First-principles data

Formula & Space group & Case & Theory & ⁶⁹Ga quadrupole coupling constant [MHz] & Voronoi atomic spin population ρ [electrons] \\
\hline
wurtzite GaN & P63mc & Ni on Ga's site, charge 0, spin 3/2, about C3v symmetry, nucleus: Ga with 4 N at 1.94 to 1.96 Å, 3.17 Å from the atom with the most spin, mean of 3 alike, the lower in isotropic coupling's size of 2 such & r²SCAN on HSE06 geometries & 2.72 & 0.005 \\